Relaxed structures from a DFT study of Ni on Ga's site at the P core of the Lomer edge dislocation in GaP (F-43m)

They can include metastable forms and reference structures, such as a clean host or a free molecule. Learned potentials proposed many of the starting structures, and made any amorphous part.

The defect in the dipole's cell (Ga279NiP280, charge -2, net moment 1 μB), relaxed in r2SCAN:
560
Lattice="19.1433 -19.3605 -1.9294 19.1434 19.3605 1.9258 0 0 15.4207" pbc="T T T"
Ga 19.154 -17.297 -0.002
P 17.348 -15.868 -0.002
P 21.178 -15.919 -0.002
Ga 19.652 -11.772 -0.002
Ga 23.491 -11.803 -0.002
Ga 15.9 -11.676 -0.001
Ga 12.135 -11.528 -0.001
P 25.491 -10.456 -0.002
P 21.591 -10.388 -0.002
P 10.201 -10.262 -0.001
P 14.066 -10.27 -0.001
P 17.814 -10.339 -0.001
Ga 8.295 -6.419 0
Ga 12.119 -6.418 -0.001
Ga 15.871 -6.314 -0.001
Ga 19.597 -6.22 -0.002
Ga 23.459 -6.201 -0.001
Ga 27.383 -6.117 -0.002
Ga 31.315 -6.118 -0.002
P 10.207 -5.162 -0.001
P 6.46 -5.024 0
P 13.955 -5.025 -0.001
P 17.658 -4.843 -0.002
P 21.472 -4.827 -0.001
P 25.361 -4.765 0.001
P 33.344 -4.769 -0.002
P 29.35 -4.651 0
Ga 8.998 -1.189 0
Ga 11.421 -1.189 -0.001
Ga 5.325 -0.79 0
Ga 15.097 -0.789 -0.001
Ga 1.468 -0.712 0.001
Ga 18.958 -0.709 0.001
Ga 22.857 -0.651 0.002
Ga 35.867 -0.664 -0.001
Ga 31.9 -0.555 -0.006
Ga 26.849 -0.506 -0.008
P 18.79 -18.647 1.926
Ga 21.391 -14.551 1.925
Ga 17.571 -14.508 1.924
P 23.403 -13.201 1.925
P 19.537 -13.14 1.925
P 15.822 -13 1.925
Ga 10.205 -8.974 1.924
Ga 14.062 -8.978 1.925
Ga 17.821 -8.999 1.926
Ga 21.6 -8.996 1.925
Ga 25.486 -9.02 1.925
Ga 29.349 -9.029 1.925
P 8.272 -7.707 1.927
P 12.139 -7.707 1.926
P 15.942 -7.63 1.926
P 19.688 -7.592 1.926
P 23.532 -7.611 1.925
P 27.418 -7.561 1.925
Ga 10.209 -3.883 1.927
Ga 6.578 -3.717 1.927
Ga 13.841 -3.716 1.926
Ga 17.472 -3.483 1.926
Ga 21.302 -3.446 1.926
Ga 33.464 -3.363 1.925
Ga 25.251 -3.348 1.925
Ga 29.33 -3.198 1.925
P 8.453 -2.428 1.927
P 11.964 -2.429 1.927
P 4.919 -2.128 1.928
P 15.5 -2.129 1.926
P 19.291 -2.066 1.926
P 23.155 -2.029 1.925
P 35.556 -2.033 1.925
P 27.162 -1.902 1.925
P 31.548 -1.922 1.925
Ga 7.858 1.834 1.927
Ga 12.562 1.833 1.927
Ga 3.88 2.015 1.928
Ga 16.542 2.017 1.926
Ga 20.422 2.073 1.926
Ga 34.493 2.127 1.924
Ga 24.279 2.172 1.926
Ni 27.613 2.43 1.927
Ga 30.926 2.565 1.925
P 10.208 2.985 1.927
P 5.988 3.331 1.927
P 14.429 3.332 1.927
P 18.385 3.443 1.927
P 22.225 3.501 1.926
P 25.91 3.754 1.925
P 32.893 3.76 1.925
P 29.15 3.96 1.926
Ga 8.268 7.418 1.927
Ga 12.146 7.418 1.927
Ga 16.065 7.557 1.927
Ga 19.904 7.59 1.926
Ga 23.647 7.685 1.926
Ga 27.409 7.828 1.925
P 10.207 8.883 1.927
P 14.065 8.905 1.927
P 17.964 8.974 1.927
P 21.736 9.029 1.926
P 25.482 9.094 1.926
Ga 23.687 13.048 1.926
Ga 19.963 13.139 1.926
Ga 16.103 13.155 1.927
P 18.088 14.533 1.926
P 21.901 14.519 1.926
Ga 12.127 -11.536 3.835
P 14.061 -10.276 3.848
Ga 22.857 -0.652 3.849
Ga 35.867 -0.664 3.849
P 24.671 0.789 3.846
P 34.049 0.782 3.85
P 28.201 1.383 3.751
Ga 21.986 4.858 3.845
Ga 25.649 5.065 3.8
Ga 33.022 5.083 3.842
Ga 29.318 5.288 3.777
P 31.245 6.538 3.838
Ga 19.163 -17.299 3.853
P 17.36 -15.868 3.853
P 21.183 -15.919 3.853
Ga 19.651 -11.772 3.852
Ga 23.491 -11.803 3.853
Ga 15.899 -11.676 3.851
P 25.491 -10.456 3.852
P 21.59 -10.388 3.852
P 10.203 -10.258 3.854
P 17.813 -10.34 3.853
Ga 8.296 -6.419 3.854
Ga 12.119 -6.418 3.853
Ga 15.871 -6.313 3.853
Ga 19.597 -6.22 3.853
Ga 23.459 -6.201 3.852
Ga 27.383 -6.117 3.853
Ga 31.315 -6.118 3.852
P 10.207 -5.161 3.854
P 6.461 -5.024 3.855
P 13.955 -5.025 3.854
P 17.658 -4.843 3.853
P 21.472 -4.827 3.853
P 25.361 -4.765 3.85
P 33.344 -4.769 3.852
P 29.35 -4.651 3.851
Ga 8.999 -1.189 3.855
Ga 11.421 -1.189 3.854
Ga 5.325 -0.79 3.855
Ga 15.097 -0.789 3.853
Ga 1.468 -0.712 3.854
Ga 18.958 -0.709 3.852
Ga 31.9 -0.555 3.856
Ga 26.848 -0.506 3.856
P 7.427 0.516 3.855
P 12.992 0.515 3.854
P 3.521 0.667 3.855
P 16.899 0.667 3.853
P 20.778 0.715 3.851
P 30.449 1.274 3.861
Ga 10.208 4.453 3.854
Ga 6.149 4.716 3.855
Ga 14.266 4.716 3.854
Ga 18.168 4.811 3.852
P 8.246 5.97 3.855
P 12.167 5.97 3.854
P 16.152 6.16 3.854
P 20.016 6.225 3.854
P 23.723 6.375 3.857
P 27.413 6.557 3.855
Ga 14.071 10.339 3.854
Ga 17.958 10.363 3.854
Ga 21.734 10.363 3.854
Ga 25.49 10.384 3.852
P 16.026 11.749 3.855
P 23.612 11.734 3.854
P 12.139 11.799 3.855
P 19.867 11.772 3.855
Ga 18.267 15.91 3.854
Ga 22.092 15.877 3.854
P 20.273 17.296 3.854
Ga 27.711 2.53 5.724
P 18.785 -18.647 5.781
Ga 21.393 -14.551 5.781
Ga 17.576 -14.509 5.78
P 23.405 -13.201 5.78
P 19.54 -13.139 5.781
P 15.83 -12.997 5.781
Ga 10.207 -8.972 5.78
Ga 14.061 -8.981 5.776
Ga 17.821 -8.999 5.78
Ga 21.599 -8.997 5.78
Ga 25.486 -9.022 5.78
Ga 29.35 -9.03 5.78
P 8.274 -7.706 5.783
P 12.14 -7.707 5.781
P 15.941 -7.632 5.779
P 19.688 -7.592 5.78
P 23.531 -7.612 5.779
P 27.418 -7.563 5.779
Ga 10.209 -3.883 5.782
Ga 6.578 -3.716 5.782
Ga 13.841 -3.716 5.781
Ga 17.471 -3.484 5.781
Ga 21.299 -3.448 5.78
Ga 25.242 -3.362 5.779
Ga 33.468 -3.369 5.781
Ga 29.34 -3.216 5.783
P 8.453 -2.428 5.782
P 11.965 -2.429 5.782
P 4.919 -2.128 5.782
P 15.5 -2.129 5.781
P 19.29 -2.066 5.78
P 23.154 -2.031 5.777
P 35.554 -2.032 5.778
P 27.164 -1.924 5.775
P 31.547 -1.931 5.78
Ga 7.859 1.834 5.782
Ga 12.562 1.833 5.782
Ga 3.883 2.014 5.783
Ga 16.539 2.015 5.781
Ga 20.406 2.063 5.777
Ga 24.203 2.123 5.765
Ga 34.514 2.12 5.774
Ga 30.986 2.563 5.756
P 10.208 2.985 5.782
P 5.989 3.331 5.782
P 14.429 3.331 5.782
P 18.38 3.442 5.781
P 22.205 3.496 5.776
P 25.78 3.773 5.763
P 32.932 3.769 5.777
P 29.34 4.115 5.765
Ga 8.268 7.418 5.782
Ga 12.146 7.418 5.782
Ga 16.067 7.557 5.782
Ga 19.905 7.589 5.781
Ga 23.65 7.688 5.778
Ga 27.413 7.837 5.769
P 10.207 8.883 5.782
P 14.066 8.905 5.782
P 17.965 8.973 5.782
P 21.737 9.029 5.784
P 25.483 9.097 5.782
Ga 23.687 13.048 5.781
Ga 19.963 13.14 5.782
Ga 16.103 13.155 5.782
P 18.088 14.534 5.782
P 21.901 14.52 5.782
Ga 19.162 -17.3 7.709
P 17.36 -15.868 7.709
P 21.182 -15.919 7.708
Ga 19.653 -11.772 7.708
Ga 23.492 -11.804 7.708
Ga 15.902 -11.675 7.709
Ga 12.14 -11.518 7.709
P 25.491 -10.457 7.708
P 21.591 -10.388 7.708
P 10.205 -10.258 7.71
P 14.071 -10.265 7.709
P 17.816 -10.338 7.709
Ga 8.296 -6.418 7.71
Ga 12.12 -6.418 7.709
Ga 15.869 -6.317 7.709
Ga 19.595 -6.222 7.708
Ga 23.455 -6.206 7.708
Ga 27.381 -6.124 7.708
Ga 31.318 -6.125 7.708
P 10.208 -5.161 7.71
P 6.461 -5.023 7.71
P 13.956 -5.025 7.709
P 17.656 -4.845 7.708
P 21.471 -4.828 7.708
P 25.357 -4.772 7.706
P 33.345 -4.772 7.708
P 29.351 -4.66 7.707
Ga 8.998 -1.188 7.71
Ga 11.421 -1.189 7.709
Ga 5.323 -0.79 7.71
Ga 15.098 -0.79 7.709
Ga 1.464 -0.713 7.71
Ga 18.959 -0.713 7.708
Ga 22.851 -0.667 7.705
Ga 35.86 -0.667 7.706
Ga 26.808 -0.573 7.704
Ga 31.902 -0.572 7.706
P 7.426 0.516 7.71
P 12.992 0.515 7.709
P 3.519 0.667 7.71
P 16.901 0.666 7.708
P 20.78 0.714 7.707
P 24.671 0.786 7.704
P 34.04 0.786 7.705
P 28.231 1.303 7.707
P 30.467 1.298 7.706
Ga 10.209 4.452 7.71
Ga 6.15 4.716 7.71
Ga 14.268 4.715 7.709
Ga 18.17 4.808 7.708
Ga 21.987 4.849 7.704
Ga 25.668 5.076 7.69
Ga 33.033 5.086 7.702
Ga 29.345 5.348 7.691
P 8.247 5.97 7.71
P 12.169 5.97 7.709
P 16.155 6.159 7.709
P 20.021 6.222 7.709
P 23.73 6.364 7.706
P 27.419 6.569 7.706
P 31.275 6.566 7.705
Ga 14.072 10.338 7.709
Ga 17.959 10.363 7.71
Ga 21.735 10.364 7.711
Ga 25.491 10.386 7.707
P 16.027 11.748 7.709
P 23.613 11.735 7.709
P 12.14 11.798 7.708
P 19.868 11.772 7.711
Ga 18.267 15.911 7.709
Ga 22.091 15.878 7.709
P 20.273 17.297 7.708
P 18.785 -18.647 9.637
Ga 21.393 -14.552 9.636
Ga 17.576 -14.508 9.637
P 23.405 -13.201 9.636
P 19.54 -13.139 9.636
P 15.83 -12.997 9.637
Ga 10.207 -8.972 9.639
Ga 14.06 -8.981 9.642
Ga 17.821 -8.999 9.637
Ga 21.598 -8.998 9.636
Ga 25.485 -9.024 9.636
Ga 29.35 -9.032 9.635
P 8.274 -7.706 9.637
P 12.14 -7.706 9.637
P 15.94 -7.632 9.639
P 19.688 -7.592 9.636
P 23.53 -7.614 9.636
P 27.417 -7.566 9.636
Ga 10.209 -3.883 9.637
Ga 6.578 -3.716 9.638
Ga 13.84 -3.716 9.637
Ga 17.471 -3.484 9.636
Ga 21.296 -3.45 9.636
Ga 25.233 -3.371 9.636
Ga 33.469 -3.371 9.635
Ga 29.344 -3.225 9.635
P 8.454 -2.427 9.638
P 11.964 -2.429 9.637
P 4.918 -2.128 9.638
P 15.5 -2.129 9.637
P 19.289 -2.066 9.636
P 23.152 -2.033 9.636
P 35.553 -2.032 9.635
P 27.158 -1.931 9.635
P 31.544 -1.93 9.635
Ga 7.859 1.833 9.638
Ga 12.563 1.832 9.637
Ga 3.882 2.014 9.638
Ga 16.54 2.014 9.636
Ga 20.405 2.059 9.636
Ga 24.195 2.114 9.636
Ga 34.516 2.118 9.635
Ga 27.704 2.564 9.636
Ga 30.991 2.57 9.635
P 10.209 2.985 9.637
P 5.989 3.331 9.637
P 14.43 3.331 9.637
P 18.382 3.441 9.637
P 22.205 3.492 9.636
P 25.766 3.775 9.636
P 32.936 3.771 9.635
P 29.347 4.123 9.636
Ga 8.269 7.417 9.637
Ga 12.147 7.417 9.637
Ga 16.068 7.556 9.637
Ga 19.908 7.587 9.636
Ga 23.656 7.681 9.636
Ga 27.412 7.841 9.636
P 10.208 8.882 9.637
P 14.067 8.903 9.636
P 17.968 8.972 9.637
P 21.743 9.023 9.636
P 25.484 9.098 9.636
Ga 23.688 13.05 9.636
Ga 19.963 13.141 9.637
Ga 16.104 13.153 9.637
P 18.087 14.535 9.637
P 21.901 14.521 9.636
Ga 19.163 -17.299 11.565
P 17.36 -15.868 11.564
P 21.182 -15.919 11.564
Ga 19.651 -11.772 11.565
Ga 23.491 -11.804 11.564
Ga 15.899 -11.676 11.568
Ga 12.127 -11.536 11.584
P 25.491 -10.457 11.564
P 21.59 -10.389 11.564
P 10.203 -10.259 11.566
P 14.061 -10.276 11.57
P 17.813 -10.34 11.565
Ga 8.295 -6.419 11.566
Ga 12.119 -6.418 11.566
Ga 15.871 -6.313 11.565
Ga 19.596 -6.221 11.564
Ga 23.455 -6.206 11.563
Ga 27.381 -6.124 11.563
Ga 31.318 -6.125 11.562
P 10.207 -5.161 11.565
P 6.46 -5.024 11.565
P 13.955 -5.025 11.565
P 17.658 -4.843 11.564
P 21.472 -4.828 11.564
P 25.358 -4.771 11.565
P 33.345 -4.773 11.562
P 29.352 -4.66 11.564
Ga 8.998 -1.188 11.566
Ga 11.421 -1.189 11.564
Ga 5.323 -0.79 11.566
Ga 15.098 -0.79 11.565
Ga 1.464 -0.713 11.566
Ga 18.959 -0.713 11.565
Ga 22.852 -0.667 11.567
Ga 35.86 -0.667 11.564
Ga 26.807 -0.574 11.566
Ga 31.901 -0.572 11.565
P 7.426 0.516 11.565
P 12.992 0.515 11.565
P 3.519 0.667 11.566
P 16.901 0.666 11.564
P 20.78 0.713 11.566
P 24.671 0.786 11.568
P 34.039 0.786 11.564
P 28.231 1.302 11.565
P 30.467 1.298 11.565
Ga 10.209 4.452 11.565
Ga 6.15 4.716 11.565
Ga 14.268 4.715 11.565
Ga 18.17 4.808 11.565
Ga 21.987 4.849 11.568
Ga 25.667 5.075 11.581
Ga 33.033 5.086 11.568
Ga 29.345 5.348 11.58
P 8.247 5.97 11.565
P 12.169 5.97 11.565
P 16.155 6.159 11.565
P 20.021 6.222 11.564
P 23.73 6.364 11.566
P 27.419 6.569 11.566
P 31.275 6.566 11.565
Ga 14.073 10.336 11.565
Ga 17.96 10.362 11.564
Ga 21.735 10.364 11.562
Ga 25.491 10.386 11.565
P 16.028 11.747 11.564
P 23.613 11.735 11.563
P 12.141 11.795 11.565
P 19.868 11.772 11.563
Ga 18.266 15.911 11.565
Ga 22.091 15.878 11.564
P 20.272 17.296 11.564
P 18.79 -18.647 13.492
Ga 21.391 -14.551 13.492
Ga 17.571 -14.508 13.493
P 23.403 -13.201 13.491
P 19.537 -13.14 13.492
P 15.822 -13 13.493
Ga 10.205 -8.974 13.495
Ga 14.062 -8.977 13.493
Ga 17.821 -8.999 13.492
Ga 21.599 -8.996 13.492
Ga 25.486 -9.022 13.491
Ga 29.35 -9.03 13.491
P 8.272 -7.707 13.493
P 12.139 -7.707 13.492
P 15.942 -7.63 13.492
P 19.688 -7.592 13.492
P 23.531 -7.612 13.492
P 27.417 -7.563 13.492
Ga 10.208 -3.883 13.493
Ga 6.578 -3.716 13.493
Ga 13.84 -3.716 13.492
Ga 17.472 -3.483 13.492
Ga 21.299 -3.448 13.492
Ga 25.242 -3.362 13.492
Ga 33.468 -3.369 13.49
Ga 29.341 -3.216 13.488
P 8.453 -2.428 13.493
P 11.964 -2.429 13.492
P 4.919 -2.128 13.493
P 15.5 -2.129 13.492
P 19.29 -2.065 13.493
P 23.154 -2.031 13.495
P 35.554 -2.032 13.492
P 27.165 -1.925 13.496
P 31.547 -1.932 13.491
Ga 7.859 1.834 13.493
Ga 12.562 1.833 13.492
Ga 3.883 2.014 13.493
Ga 16.539 2.015 13.492
Ga 20.406 2.063 13.495
Ga 24.203 2.124 13.507
Ga 34.514 2.12 13.496
Ga 27.711 2.529 13.548
Ga 30.987 2.563 13.514
P 10.209 2.985 13.493
P 5.989 3.331 13.493
P 14.429 3.331 13.492
P 18.38 3.442 13.493
P 22.205 3.496 13.497
P 25.78 3.773 13.509
P 32.932 3.769 13.493
P 29.34 4.114 13.506
Ga 8.268 7.417 13.493
Ga 12.147 7.417 13.493
Ga 16.067 7.556 13.493
Ga 19.906 7.589 13.493
Ga 23.65 7.688 13.494
Ga 27.413 7.837 13.503
P 10.207 8.882 13.493
P 14.066 8.904 13.493
P 17.966 8.973 13.492
P 21.738 9.028 13.488
P 25.483 9.097 13.491
Ga 23.687 13.048 13.492
Ga 19.964 13.139 13.491
Ga 16.105 13.153 13.491
P 18.088 14.534 13.491
P 21.901 14.52 13.491
P 7.427 0.516 15.42
P 12.991 0.515 15.42
P 3.521 0.667 15.421
P 16.899 0.667 15.42
P 20.778 0.716 15.421
P 24.672 0.789 15.426
P 34.049 0.782 15.419
P 30.449 1.273 15.409
Ga 10.208 4.452 15.42
Ga 6.149 4.716 15.421
Ga 14.266 4.716 15.42
Ga 18.168 4.81 15.421
Ga 21.985 4.858 15.428
Ga 33.022 5.083 15.428
P 8.246 5.97 15.42
P 12.167 5.97 15.42
P 16.152 6.16 15.42
P 20.016 6.225 15.419
P 23.723 6.375 15.415
P 31.244 6.537 15.433
P 27.412 6.557 15.417
Ga 14.071 10.338 15.42
Ga 17.959 10.363 15.42
Ga 21.734 10.363 15.418
Ga 25.49 10.384 15.421
P 16.026 11.748 15.42
P 23.612 11.734 15.418
P 12.14 11.798 15.421
P 19.867 11.771 15.418
Ga 18.267 15.91 15.419
Ga 22.091 15.877 15.419
P 20.273 17.296 15.42
P 28.2 1.384 15.523
Ga 25.649 5.065 15.472
Ga 29.317 5.288 15.494
